Simulation summary

Q: What does r2SCAN+rVV10 give for Ga2SiS5 (space group No. 1)?
A: The magnetic moment is 0.0 μB/atom.

Q: What does r²SCAN give for ZnHfRuO6 (space group P21/c) (remark: the magnetic order is undecided)?
A: The magnetic moment is 0.0 μB/atom.

Q: What does r²SCAN give for the scandium tungsten nitride Sc3WN5 (space group No. 15)?
A: The magnetic moment is 0.0 μB/atom.

Task: estimate the r²SCAN result for the strontium zinc beryllium nitride SrZnBeN2 (space group No. 69).
Answer: magnetic moment 0.0 μB/atom

Q: What does r²SCAN give for CaHf5Pd intermetallic (space group No. 129)?
A: The magnetic moment is 0.0 μB/atom.

Task: estimate the r²SCAN result for the magnesium gold arsenide MgAuAs (space group No. 62).
Answer: magnetic moment 0.0 μB/atom

Task: estimate the r2SCAN+rVV10 result for boron trioxide (space group No. 63).
Answer: magnetic moment 0.0 μB/atom

Task: estimate the r²SCAN result for WOs3 intermetallic (space group No. 187).
Answer: magnetic moment 0.0 μB/atom

Q: What does HSE06+D3 give for the aluminum niobium molybdenum oxide AlNbMoO7 (space group No. 4)?
A: The magnetic moment is 0.0 μB/atom.

Task: estimate the r2SCAN+rVV10 result for the cobalt silver arsenide CoAgAs (space group No. 14).
Answer: magnetic moment 0.1 μB/atom

Task: estimate the r2SCAN+U result for Cr2O3 (space group R-3c).
Answer: magnetic moment 0.0 μB/atom

Q: What does r2SCAN+rVV10 give for HgSc2SiO6 (space group P-1)?
A: The magnetic moment is 0.0 μB/atom.